Simulation summary

| Crystal | Space group | Case | experiment | Functional | Result |
|---|---|---|---|---|---|
| trigonal Pt2Rh | P-3m1 | - | - | DFT (PBE) | calculated density 18.06 g/cm3; mean nearest-neighbour (NN) spacing 2.743 Å; lattice constant a 2.778 Å; cell length c 6.785 Å; average Rh-site bond length (12 nearest neighbors) 2.760 Å |
| orthorhombic Ir2GeSi | Pmn2_1 | - | - | DFT (PBEsol) | calculated density 13.66 g/cm3; mean nearest-neighbour (NN) spacing 2.448 Å; lattice constant a 3.400 Å; unit cell dimension b 5.562 Å; cell length c 6.239 Å; average Ir-site bond length (10 nearest neighbors) 2.677 Å |
| triclinic WZrS4 | P1 | - | - | DFT (PBE) | calculated density 3.984 g/cm3; mean nearest-neighbour (NN) spacing 2.304 Å; lattice constant a 8.112 Å; unit cell dimension b 8.132 Å; cell length c 11.54 Å |
| cubic TiGe | F-43m | - | TiGe (orthorhombic, Pmm2): density 5.86 g/cm³ | DFT (PBE) | calculated density 4.011 g/cm3; mean nearest-neighbour (NN) spacing 2.530 Å; lattice constant a 5.843 Å; average Ti-site bond length (4 nearest neighbors) 2.530 Å |
| orthorhombic Cu2CoAuP2 | Pmn2_1 | - | - | DFT (PBE) | calculated density 8.574 g/cm3; mean nearest-neighbour (NN) spacing 2.289 Å; lattice constant a 3.540 Å; unit cell dimension b 7.688 Å; cell length c 6.332 Å; mean first-shell distance at the Cu site 3.011 Å |
| tetragonal K2NiCl4 | P4/mmm | - | - | DFT (r2SCAN) | calculated density 2.317 g/cm3; mean nearest-neighbour (NN) spacing 2.486 Å; lattice constant a 6.971 Å; cell length c 4.111 Å; average Ni-site bond length (4 nearest neighbors) 2.193 Å |
| NaAg2PS4 | P-421m | - | - | DFT-LDA | calculated density 3.881 g/cm3; mean nearest-neighbour (NN) spacing 2.235 Å; lattice constant a 5.461 Å; cell length c 11.42 Å |
| monoclinic Al3PAsSb | Cm | - | - | DFT (PBE) | calculated density 3.472 g/cm3; mean nearest-neighbour (NN) spacing 2.468 Å; lattice constant a 13.61 Å; unit cell dimension b 4.117 Å; cell length c 11.63 Å; β (conventional cell) 115.1 deg |
| rocksalt tin monophosphide | - | -3% uniaxial strain parallel to [001] | SnP (NaCl type, Fm-3m): density 5.86 g/cm³ (high-pressure phase quenched to ambient, powder X-ray diffraction) | DFT (PBEsol) | calculated density 6.048 g/cm3; mean nearest-neighbour (NN) spacing 2.675 Å; minimum first-shell distance around Sn 2.675 Å; maximum first-shell bond length around tin 2.771 Å; mean lateral strain ε_lat 0.480 % |
| trigonal selenium | - | - | density 4.79 g/cm³ (hexagonal (metallic)), a = 4.36, c = 4.95 Å (298 K, crystalline) | r2SCAN+D3(BJ) | calculated density 4.856 g/cm3; mean nearest-neighbour (NN) spacing 2.384 Å; cell length c 5.021 Å; minimum Se–neighbor distance d_min 2.384 Å |
| LiBiSCl2 | Cmcm | - | - | r2SCAN+D3(BJ) | calculated density 4.911 g/cm3; mean nearest-neighbour (NN) spacing 2.537 Å; lattice constant a 3.872 Å; unit cell dimension b 12.26 Å; cell length c 9.084 Å; average Li-site bond length (2 nearest neighbors) 2.406 Å |
| tetragonal RbAgO | I4/mmm | I-4 before relaxation | a = 10.025, c = 5.67 Å | DFT (r2SCAN) | calculated density 4.748 g/cm3; mean nearest-neighbour (NN) spacing 2.310 Å; lattice constant a 10.05 Å; cell length c 5.802 Å; minimum Ag–neighbor distance d_min 2.052 Å |